Simulation summary

At the r²SCAN ΔSCF level, a H interstitial complexed with an O dopant on a N site (Hᵢ–O_N) in h-BN (at the measured lattice, charge 0, atom: B with 1 H at 1.19 Å, 2 N at 1.49 Å and 1 O at 1.72 Å, 1.2 Å from the defect) (remark: such values missed their lab check, which had only other elements) shows a ΔEB(B 1s) relative to the perfect crystal of -0.30 eV, an initial-state B 1s binding-energy shift with respect to the pristine crystal of -0.34 eV and a final-state relaxation contribution to the B 1s BE shift from the perfect-lattice value of 0.04 eV. According to PBEsol ΔSCF on r²SCAN+rVV10 geometries, a B atom (in BF2; bonded to 2 F, and to 2 O of the surface) of reacted BF3 (split into BF2 (on Hf and O) and F (on Hf)) on clean monoclinic HfO₂(001) surface (coverage 0.95 per nm²) (remark: not checked against measurements; the surface is metastable, as it has a lower form; other products may be lower) has a B 1s BE shift from B with 3 bonded F neighbors in BF₃ vapor of -3.59 eV.